First-principles data

dried a-SiO$_2$ with strained, exposed Si atoms and 1.4 free OH groups per nm², O atom (in C2H4O; bonded to C, and to Si of the surface) of reacted MeCHO (inserted into a surface Si-O bond), coverage 0.69 per nm² by r2SCAN on r2SCAN+rVV10 geometries (remark: one small patch, and a learned potential made the glass; the surface is metastable, as it has a lower form; other products may be lower) -> ground-state q$_{Bader}$(O) -1.40 e, net Bader charge of the core-ionized oxygen atom, core-hole charge included -0.79 e, Bader electrons gained by the adsorbate upon core-hole creation (overestimates the charge transfer) 0.26